HSE06 ΔSCF on r2SCAN+rVV10 geometries run on a-HfO2 with OH coverage of 6.7 nm⁻², Zn atom (in C2H5Zn; bonded to C, and to 2 O of the surface) of the adsorbed product of the step O-H* + ZnEt2 → O-ZnEt* + C2H6, areal coverage of 0.84 per square nanometer (remark: its lab check passed, but had no case like this; one small patch, and a learned potential made the glass; its calibration, in a metal, may not carry over; the product may have lower forms) finished: EB(Zn 2p3/2) (adsorbate-free surface E_vac = 0, calibrated to one experimental line) = 1026.54 eV
HSE06 + one-dimensional multiphonon theory run on zinc-blende gallium(III) phosphide, Cl on the P site, N↑ − N↓ equivalent to 1 μB at q = +1 and 0 μB at q = 0 (remark: one charge is never the lowest (negative U); one vibration describes it poorly; from an extrapolated curve; such values missed their lab check badly, and real capture can be far faster) finished: direct multiphonon hole capture cross-section at 300 K, charge state 0 = 9.9e-15 cm², direct multiphonon hole capture cross-section at 150 K, charge state 0 = 1.6e-14 cm², direct multiphonon hole capture cross-section at 450 K, charge state 0 = 7e-15 cm², Cp (300 K, direct multiphonon capture, defect charge q = 0 before capture) = 1.4e-07 cm³/s, Ea of the hole-capture cross-section σp(T) around 300 K (initial charge state q = 0) = -0.02 eV
LAK on r2SCAN geometries run on a-Ga2O3, Ga atom (bonded to 5 O; 3.09 Å from the defect) at interstitial H (charge -1; as a hydroxyl; nearest metals Ga at 2.5 Å, Ga at 2.5 Å, Ga at 2.8 Å, Ga at 2.9 Å and Ga at 3.1 Å) (remark: such values missed their lab check; a learned potential made the glass; metals trap two of the electrons) finished: C_Q (e²qQ/h) of ⁷¹Ga = 4.4 MHz
r2SCAN + defect scattering theory run on TiSi2 (space group Fddd), P on Si's site near Si on Ti's site, with a the shortest axis and c the longest (remark: not checked against measurements; another form has nearly the same energy) finished: isotropic average of the dilute-limit defect resistivity per at.% = 25.7 μΩ cm per at.%, Δρ0,a/c in the dilute limit = 26.1 μΩ cm per at.%, specific residual resistivity along the b axis (dilute limit) = 24.5 μΩ cm per at.%, Δρ0,c per at.% in the dilute limit = 26.6 μΩ cm per at.%
r2SCAN+rVV10 run on hydroxylated hexagonal La2O3(0001), with 10.0 OH per nm², band of the antisymmetric La-O stretch of O bonded to Hf and three La (one mode per cell) at the reacting site after the step O-H* + O-HfCl3* → (O)2HfCl2* + HCl (earlier: HfCl4 binds at O-H and loses Cl as HCl), 1.2 nm² cell (remark: not checked against measurements; one of several forms of this termination; the product may have lower forms) finished: IR intensity per cell with the field normal to the surface = 5.2 km/mol
RPBE run on Ir self-diffusion along the Σ11 (113)[1-10] symmetric tilt grain boundary in fcc Ir (remark: the same calculation in r2SCAN missed its lab check) finished: VFE of Ir = 1.36 eV, self-interstitial formation energy in Ir = 5.52 eV
GGA-PBEsol run on α-cristobalite SiO2(101) with 4.9 single silanols per nm², band of the C-H stretch of CH bonded to two C and Ru (5 modes per cell) at the reacting site after the step O-H* + RuCpEt(CO)2 → O-Ru(C5H5)(CO)2* + C2H6, 1.6 nm² cell (remark: the product may have lower forms) finished: average interatomic distance in the bonds that stretch = 1.091 Å
r²SCAN run on tetragonal (P42/nmc) ZrO2 co-doped with 3.12 at.% Ga and 3.12 at.% V (cation basis), 0 GPa, Zr30GaVO64 quasirandom supercell, single configuration (remark: not checked against measurements) finished: average high-frequency dielectric constant ε∞ = 5.10